Computed values

DFT (r2SCAN) run on volume diffusion of rhenium in iridium (remark: this method missed its lab check) finished: relative stability of substitutional Re (energy above the lowest-energy Re state there) = 0.00 eV
DFT (r2SCAN) run on diffusion of Re along the (10-11)[1-210] symmetric tilt GB in hcp Ru (remark: this method missed its lab check) finished: relative stability of substitutional Re (energy above the lowest-energy Re state there) = 0.00 eV, energy difference between the substitutional Re–vacancy pair on Ru sites and the most stable state of Re there = 1.96 eV